First-principles data

Formula, Symmetry, Functional, Result
PdPt4Ru, P4/mmm, DFT-r2SCAN, DOS near EF (about ±0.4 eV) 1.249 states/eV per atom; G_VRH 92.81 GPa; VRH Young's modulus 249.3 GPa; C11 419.1 GPa; C12 174.8 GPa; C13 211.7 GPa
Ca2Mg3Au2Ga, Cm, HSEsol, DOS near EF (about ±0.4 eV) 0.403 states/eV per atom